With PBE0-D3(BJ), we obtain for gaseous [GaH2Et]2 a closest Ga-H separation between the central atom and its ligands of 1.546 Å, a maximum centre–ligand Ga–H bond distance of 1.752 Å, a R(Ga-C), central atom-ligand of 1.958 Å, an intrinsic atomic orbital (IAO) charge of the central Ga atom of 0.51 e, a QTAIM atomic charge q(Ga) at the central atom of 1.20 e and a central atom–central atom distance of 2.595 Å.